We ran r²SCAN+rVV10 on a loss peak (mostly the O-H stretch of weakly hydrogen-bonded OH bonded to Si) in the infrared difference spectrum (after less before, reacting groups only, field normal to the surface, 20 cm-1 line width) of the step O-H* + HfBr4 → O-HfBr3* + HBr on α-cristobalite SiO2(101) with 4.9 single silanols per nm² (1.6 nm² cell) (remark: not checked against measurements; the product may have lower forms) and found that its magnitude of the negative IR difference peak per cell, as the intensity of one line of equal height is 36 km/mol.